| Compound | Space group | Case | Method | Remark | Result |
|---|---|---|---|---|---|
| O vacancy near the interface of amorphous Al2O3 on monolayer WSe2 | - | 2.5 Å from interface 2 in a-Al2O3, coordinated by 3 Al | TASK | one site in one model; one charge is only metastable; the same calculation in HSE06 missed its lab check | trap energy above the valence band of 1L WSe2, +1/0 transition -0.04 eV |
| an N dangling bond (backed by three Al) with added F near the interface of Al2O3 on Al0.25Ga0.75N(0001) | - | 1.3 Å into the Al0.25Ga0.75N from interface 2, the N face, (000-1), of Al0.25Ga0.75N against Al2O3 | HISS | one site in one model; shallow levels aren't counted; a lower structure may be missing; the passivant doesn't stay bonded at the defect; the defect moves or rebonds away from this site | energetically favoured charge state with EF at the top of the Al0.25Ga0.75N valence band 0.00 e; q (EF at Al0.25Ga0.75N CBM) -2 e |
| tetragonal SrTiO3 | I4/mcm | copper dopant on a titanium site (Cu_Ti), total magnetic moment 2 μB for q = -1 and 1 μB for q = -2 | DFT-HSE06 | depends on the cell's size; may include a distortion of the host itself | ΔQ (-1/-2) 2.46 amu^½ Å; max. atomic displacement, -1/-2 0.18 angstrom |
| reaction Ir(C2H4)(Cp)* → Ir(C2H4)* + (Cp)* on Ir(111) | - | - | harmonic transition-state theory on RPBE//rev-vdW-DF2 | an adsorbate's ring lies on the surface, and has nearly left its metal | decadic logarithm of the forward rate coefficient in s⁻¹ at 200 °C 9.8; decadic logarithm of the forward rate coefficient in s⁻¹ at 300 °C 10.4; decadic logarithm of the forward rate coefficient in s⁻¹ at 400 °C 10.8 |